At the DFT (r2SCAN) level, a neutral P-on-Ga antisite (site 3 of 6) in InGa<sub>6</sub>P<sub>3</sub>Sb<sub>4</sub> in Cm, No. 8 (42-atom supercell, elemental reference states) shows a ΔE<sub>f</sub> of 2.23 eV. At the DFT (LDA) level, a neutral vacancy on the Ag sublattice (site 3 of 3) in Ag<sub>3</sub>Al<sub>5</sub> in P4mm, No. 99 (32 atoms/cell) shows a density of states within about 0.4 eV of the Fermi energy of 0.312 states/eV per atom. According to DFT (PBEsol), a (11-20)-oriented surface of caesium hexafluorobromate in R-3m, No. 166 (14.4-Å-thick slab) has an electron affinity of 4.48 eV. At the DFT (LDA) level, InGa<sub>5</sub>Se<sub>2</sub>S<sub>4</sub> in Cm, No. 8 (remark: doubtful: it includes the strain energy of another functional's geometry) shows an enthalpy of formation of -0.62 eV atom⁻¹. At the DFT (PBEsol) level, a (11-20)-oriented surface of Sn<sub>4</sub>SbP<sub>2</sub> in R-3m, No. 166 (10.2-Å-thick slab) shows a calculated band gap of 0.00 eV. At the OFR2 level, Bi substituting for Sn (site 1 of 3) in CdSn<sub>5</sub>Te<sub>6</sub> in C2/m, No. 12 (1 in every 15 substituted) (remark: doubtful: it includes the strain energy of another functional's geometry) shows a ΔE<sub>sub</sub> of 0.34 eV. According to DFT (r2SCAN), YNi<sub>4</sub>Zn<sub>8</sub> in C2/m, No. 12 has an a-axis lattice constant of 9.820 Å, a length of lattice vector b of 8.463 Å and a cell length c of 4.981 Å. According to vdW-DF-cx, a (1 0 0)-oriented surface of NiFe in P4/nmm, No. 129 (6.1-Å-thick slab) has a magnetic moment per atom of 1.69 μ_B/atom.